DFT results

1. 4H-CSi, Si self-interstitial, N↑ − N↓ equivalent to 1 μB at q = -1 and 0 μB at q = -2: HISS + one-dimensional multiphonon theory with HSE06 coupling (remark: one charge is never the lowest (negative U); such values missed their lab check badly, and real capture can be far faster) direct non-radiative multiphonon capture cross-section for electrons at 300 K, defect initially in charge state -1 6.3e-17 cm²
2. diamond cubic Si, defect pair of Li at an interstitial site and a monovacancy, N↑ − N↓ equivalent to 3 μB at q = 0 and 2 μB at q = -1: HSE06 + one-dimensional multiphonon theory (remark: the spin is unsure; the carrier changes its orbital on the way; from an extrapolated curve; other routes probably dominate; such values missed their lab check badly, and real capture can be far faster) σp (direct multiphonon, 300 K, q = -1) 6.6e-20 cm², σp (direct multiphonon, 150 K, q = -1) 9.2e-22 cm², σp (direct multiphonon, 450 K, q = -1) 1.2e-18 cm², hole capture coefficient Cp at 300 K by direct multiphonon capture, initial charge state -1 1e-12 cm³/s, local Arrhenius activation energy of the cross-section for capturing a hole at charge -1, near 300 K 0.18 eV
3. corundum (Al2O3), Ca substituting for Al, N↑ − N↓ equivalent to 1 μB at q = 0 and 0 μB at q = -1: r2SCAN + one-dimensional multiphonon theory with HSE06 coupling (remark: from an extrapolated curve; near or past the s-wave limit, so it only shows fast capture; such values missed their lab check badly, and real capture can be far faster) σp (direct multiphonon, 300 K, q = -1) 6.6e-14 cm²
4. zinc-blende GeSi, B at an interstitial site, ordered compound, not a random alloy, M_tot(q = 0) = 1 μB, M_tot(q = -1) = 0 μB, q = -1 in a local, not global, energy minimum: r2SCAN + one-dimensional multiphonon theory with HSE06 coupling (remark: one charge is never the lowest (negative U); a lower electronic state was found; such values missed their lab check badly, and real capture can be far faster) direct non-radiative multiphonon capture cross-section for electrons at 300 K, defect initially in charge state 0 3.6e-15 cm²